Calculated properties

Task: estimate the DD-RSH-CAM result for an As substitutional on Al (AsAl) in alpha-Al2O3 (remark: the host's gap may be too wide).
Answer: transition level (2-/4-) above Ev 8.69 eV and transition level (2-/4-) below Ec 1.29 eV

Q: What does ωB97M-V//ωB97X-D3(BJ) give for gaseous WCp(CO) (name: carbonyl(cyclopentadienyl)tungsten) (remark: not checked against measurements; a ground state's spin is unsure; spin-contaminated; the ion may have a lower form)?
A: The EA_ad is 0.98 eV.

Task: estimate the PBEsol ΔSCF on r²SCAN+rVV10 geometries result for a C atom (bonded to H, N and C, and to Ir of the surface; one of 2 alike) of intact adsorbed pyridine on pristine iridium (111) substrate (coverage = 0.98/nm2) (remark: not checked against measurements).
Answer: core-level C 1s binding-energy shift (relative to C bonded to H, N and C in gaseous pyridine, after adding the adsorbate-free surface's work function) -0.81 eV

Q: What does HSE06-D3(BJ)//r²SCAN+rVV10 give for the etch step *ZnBr + HBr(g) → *ZnBr-Br + H (on 1 O) (HBr splitting its H-Br bond; once the site has reacted with 1 HBr) on bare amorphous InGaZnO4 (at a site with one Zn that starts bonded to O at 1.95, O at 2.03, O at 2.04 and Br at 2.41 Å, 1.16 nm² cell) (remark: one patch of a glass that a learned potential made)?
A: The calculated E_gap (thin slab, incl. surface states, before reaction) is 2.84 eV, the vacuum-aligned HOMO level of the starting slab is -7.98 eV, the lowest unoccupied level of the slab relative to the vacuum level before reaction is -5.14 eV, the calculated Eg of the thin slab at the TS, surface states included is 2.39 eV and the calculated HOMO–LUMO gap of the thin slab with the reaction products adsorbed, including surface states is 2.61 eV.

Q: What does r²SCAN+rVV10 give for the band of the antisymmetric N-H stretch of weakly hydrogen-bonded NH2 bonded to Si (3 modes per cell) at the reacting site before the step N-H* + Hf(NEtMe)4 → N-Hf(NEtMe)3* + HNEtMe on α-cristobalite SiO2(101) with 4.9 NH2 per nm² (1.6 nm² cell) (remark: such values missed their lab check in r2SCAN+rVV10; one of several forms of this termination)?
A: The harmonic vibrational frequency (intensity-weighted average) is 3599 cm-1 and the harmonic wavenumber after deuteration (H → D) is 2647 cm-1.

Task: estimate the DFT (r2SCAN) result for Ir on Hf's site in monoclinic HfO2 (P21/c) (net spin 1 μB at charge 0 and 0 μB at charge -1) (remark: such values missed their lab check).
Answer: emission linewidth at 0 K for electron capture by the 0 charge state 0.49 eV

Task: estimate the transition-state theory on rev-vdW-DF2//r²SCAN+rVV10 result for the etch step (*Ge)2(*SiF)SiF + HF(g) → (*Ge)2SiF2 + *SiHF (HF breaking the Si-Si dimer bond; Ge in place of two of the site's Si neighbours) on Si(100)-(2×1), with one F on each dimer atom (1.18 nm² cell) (remark: r2SCAN+rVV10 missed its lab check on barriers).
Answer: log10 of the rate per vacant site in s⁻¹ for barrier crossing from the gas phase, 1 Torr and 25 °C -15.7, log10 of the rate per vacant site in s⁻¹ for barrier crossing from the gas phase, 1 Torr and 250 °C -7.6, log10 of the rate per vacant site in s⁻¹ for barrier crossing from the gas phase, 1 Torr and 600 °C -3.2, log10 of the surface reaction rate constant in s⁻¹ at 25 °C, from the adsorbed state -9.6 and log10 of the surface reaction rate constant in s⁻¹ at 250 °C, from the adsorbed state -0.1

Q: What does B2GP-PLYP-D3(BJ)//ωB97X-D3(BJ) give for gaseous Nb(NtBu)H2⁺ (triplet, rearranged, cation of: (tert-butylimido)dihydridoniobium) (remark: a ground state's spin is unsure)?
A: The triplet-to-singlet electronic energy change is -0.32 eV.

Task: estimate the LAK on r²SCAN geometries result for an O atom (bonded to 1 In and 2 Ga; 2.91 Å from the defect) at an O vacancy (charge +2; the missing O was bonded to 1 In, 1 Ga and 2 Zn; nearest metals Zn at 2.3 Å, In at 2.7 Å, Zn at 2.7 Å, Ga at 2.9 Å and Ga at 3.3 Å) in amorphous mixed oxide of indium, gallium and zinc in the atomic proportions 3:1:2 (remark: such values missed their lab check; a learned potential made the glass).
Answer: ¹⁷O QCC (C_Q) 4.56 MHz

Task: estimate the HSE06-D3(BJ)//r²SCAN+rVV10 with a ωB97M-V cluster correction result for the etch step (*Ge)3GeCl + H2O(g) → (*Ge)3Ge(OH) + HCl(g) (H2O replacing Cl) on (111)-oriented germanium in which every top surface atom carries one Cl atom (1.25 nm² supercell) (remark: r2SCAN+rVV10 missed its lab check on barriers).
Answer: E_act (adsorbed reactants → TS) 1.00 eV, relative TS energy (separated reactants = 0) 0.90 eV, reverse activation energy relative to the adsorbed products 0.58 eV and overall energy barrier (largest increase from any state to a subsequent one, including desorption) 1.00 eV

Q: What does ωB97M-V//ωB97X-D3(BJ) give for the gas-phase dissociation Zr(OiPr)⁺ → Zr + OiPr⁺ (rearranged) (remark: not checked against measurements; an atom's spin-orbit lowering may be too small)?
A: The E_diss at 0 K is 4.50 eV.

Q: What does r²SCAN+rVV10 give for Ag_ML/Ru(0001) (pseudomorphic) (remark: the added element's arrangement is assumed)?
A: The workfunction is 4.68 eV.

Task: estimate the DFT (r2SCAN) result for an O atom (bonded to 1 In, 1 Ga and 2 Zn; 2.82 Å from the defect) at an O vacancy holding two H (charge 0; as two H on metals; the missing O was bonded to 2 In and 2 Zn; nearest metals Zn at 1.8 Å, In at 2.2 Å, In at 2.4 Å, Zn at 3.0 Å and Ga at 3.4 Å) in amorphous mixed oxide of indium, gallium and zinc in the atomic proportions 1:1:2 (remark: not checked against measurements; a learned potential made the glass; with the core hole its sign may differ).
Answer: initial-state O 1s binding energy relative to the average for oxygen in the defect-free film 0.17 eV and initial-state O 1s core-level shift (CLS) from the same atom's binding energy in the pristine structure -0.05 eV

Q: What does B2GP-PLYP-D3(BJ)//ωB97X-D3(BJ) give for the gas-phase dissociation TaF5(SMe2) → TaF4(SMe2) + F (remark: not checked against measurements)?
A: The ΔE_diss(0 K) is 6.26 eV.

Q: What does DFT-PBEsol give for monoclinic P21/c Hf0.5Zr0.5O2 co-doped with La (6.25%) and P (6.25%) on the cation sublattice (fully relaxed, single Hf14Zr14La2P2O64 SQS) (remark: not checked against measurements)?
A: The shortest pseudocubic lattice parameter is 5.182 Å, the intermediate pseudo-cubic cell parameter is 5.185 Å and the length of the longest pseudocubic cell edge is 5.370 Å.

Task: estimate the LAK ΔSCF on r²SCAN geometries result for an O atom (neighbours Ga at 1.93 Å (which has 4 O), In at 2.16 Å (6 O), In at 2.18 Å (5 O), In at 2.41 Å (6 O)) in amorphous mixed oxide of indium, gallium and zinc in the atomic proportions 2:3:1 (defect-free, melt-quenched sample 2) (remark: not checked against measurements; a learned potential made the glass).
Answer: O 1s XPS binding energy shift vs. the mean over O atoms in the defect-free film 0.08 eV

Q: What does DFT (r2SCAN) give for C on N's site in wurtzite AlN (P63mc) (net spin 0 μB at charge +5 and 1 μB at charge +4, in a metastable form at charge +4) (remark: it has rearranged away from the named sites; an unsure charge correction; one charge would lose its carrier to a band; such values missed their lab check)?
A: The emission linewidth at 0 K for electron capture by the +5 charge state is 0.51 eV.

Task: estimate the DFT (r2SCAN) result for Cu on Zr's site in monoclinic ZrO2 (P21/c) (in its lowest form at each charge) (remark: not checked against measurements).
Answer: triple acceptor level (2-/3-) above Ev 3.31 eV, d(ET − EV)/dp, -2/-3 level 44 meV/GPa and pressure derivative of the (-2/-3) level depth below the conduction-band minimum -44 meV/GPa

Task: estimate the r²SCAN+rVV10 result for the tetragonal P42/nmc phase of HfO2 with 1.56% of the O sublattice left vacant without charge compensation (in-plane lattice fixed to that of the (111)-oriented polar phase under 0% biaxial strain, own lowest-energy orientation, Hf32O63 supercell) (remark: this method missed its lab check; functionals disagree widely).
Answer: mean strain-clamped static permittivity, electronic plus ionic 78.9, static ε^S33 in the film frame, fourfold axis at ~55° to the film normal 91.5, smallest eigenvalue of the static εr tensor at zero strain change 16.9, intermediate principal clamped static permittivity ε^S 88.6 and largest principal static εr at constant strain 131.0

Q: What does HSE06 on r²SCAN+rVV10 geometries give for an antiparallel bilayer of boron phosphide on WS2 in AbA Cb stacking (stacking notation starts at the bottom, capitals mark anions, common in-plane lattice imposed on the layers) (remark: not checked against measurements)?
A: The E_VBM(K) − E_vac (top side) is -5.422 eV, the VBM weight on layer 1 from the bottom is 15 %, the VBM weight on layer 2 from the bottom is 85 %, the E_CBM at K w.r.t. the vacuum above the top surface is -4.133 eV, the CBM weight on layer 1 from the bottom is 1 % and the CBM weight on layer 2 from the bottom is 99 %.

Q: What does optB86b-vdW on r²SCAN geometries give for a Ru substitutional on Ni (RuNi) in AlNi (Pm-3m, cubic) (remark: not checked against measurements)?
A: The solution energy of Ru relative to bulk Ru and bulk Ni is 0.08 eV.

Task: estimate the DFT (r2SCAN) result for Ir substituting for Zr in amorphous Ni50Zr50 (arithmetic mean over sites) (remark: not checked against measurements; a learned potential made the glass; only 2 sites gave a value).
Answer: E_f of the substitutional defect relative to bulk Ir and bulk Zr -0.87 eV

Task: estimate the transition-state theory on ωB97M-V//r²SCAN+rVV10 result for aniline adsorbed on (0001)-oriented 4H-SiC whose topmost Si atoms each carry one chemisorbed H (in-plane cell area 0.98 nm², pressure of the gas 10 Pa) (remark: not checked against measurements; on the hexagonally stacked one of this polytype's two terraces).
Answer: log10(θ) at adsorption-desorption equilibrium for the intact molecule, 250 °C, reactions ignored -7.6

Q: What does B3LYP-D4/C-PCM give for the second transition state in the aqueous cleavage of the Si-O bond of Si(OH)3-OZr(OH)3 (a cluster model of a silicate of Zr) by acid hydrolysis with H3O⁺ (3 further explicit waters, etchant at 1 mol/L, associative path; at this point: H transfer)?
A: The silicon–oxygen separation along the bond to the leaving group is 1.724 Å and the modulus of the imaginary frequency ωi is 610 cm-1.